DFT results

| Compound | Symmetry | System | Theory | Result |
|---|---|---|---|---|
| hexagonal AlCo5 | #189 | pressure: 4 GPa | r2SCAN meta-GGA | DOS within ~0.2 eV of EF 0.665 states/eV per atom; spin polarisation near the Fermi level -57.33 %; highest spin magnetic moment among all atomic sites 1.770 μB |
| rhombohedral AsBiZr2 | #166 | - | r2SCAN meta-GGA | DOS within ~0.2 eV of EF 0.443 states/eV per atom; mean Fermi velocity ⟨vF⟩ 3.921 10⁵ m/s; isotropic shear modulus μ (Hill approximation) 53.19 GPa; polycrystalline Young's modulus (Hill) 135.8 GPa; c11 162.5 GPa; c12 57.02 GPa |
| bcc V | - | biaxial ε∥ = +1%, (111) plane | DFT (PBEsol) | DOS within ~0.2 eV of EF 1.730 states/eV per atom; mean Fermi velocity ⟨vF⟩ 4.072 10⁵ m/s; elastic strain energy -0.415 meV atom⁻¹; ⟨σ∥⟩ (tension positive) 0.140 GPa |
| tetragonal Fe7N2Tl | #123 | - | DFT-LDA | DOS within ~0.2 eV of EF 0.951 states/eV per atom; spin polarisation near the Fermi level -42.96 %; highest spin magnetic moment among all atomic sites 2.738 μB |
| tetragonal GaSiZr4 | #97 | pressure: 6 GPa | r2SCAN meta-GGA | DOS within ~0.2 eV of EF 0.665 states/eV per atom |
| orthorhombic Nb4Pt3Rh | #47 | - | DFT-LDA | DOS within ~0.2 eV of EF 0.656 states/eV per atom |
| rhombohedral Cu3Pt4 | #146 | - | r2SCAN meta-GGA | DOS within ~0.2 eV of EF 0.752 states/eV per atom |
| orthorhombic CoGa2Hf | #63 | - | GAM | DOS within ~0.2 eV of EF 0.468 states/eV per atom |
| tetragonal Cr2Nb3 | #123 | using the W3Cr2 cell parameters | DFT (PBEsol) | DOS within ~0.2 eV of EF 0.830 states/eV per atom |
| tetragonal Bi2GaIn | #122 | - | DFT (PBEsol) | DOS within ~0.2 eV of EF 0.082 states/eV per atom |
| tetragonal Al5Ni2Ta | #139 | pressure: 6 GPa | r2SCAN meta-GGA | DOS within ~0.2 eV of EF 0.260 states/eV per atom; isotropic shear modulus μ (Hill approximation) 107.8 GPa; polycrystalline Young's modulus (Hill) 269.2 GPa; c11 315.8 GPa; c12 89.71 GPa; c13 129.5 GPa |
| 1T-SiTe2 | #164 | uniaxial strain ε = +3% along [11-20] | BEEF-vdW | DOS within ~0.2 eV of EF 0.440 states/eV per atom; mean Fermi velocity ⟨vF⟩ 5.016 10⁵ m/s; elastic strain energy 2.263 meV atom⁻¹; σ (uniaxial, tension positive) 0.755 GPa |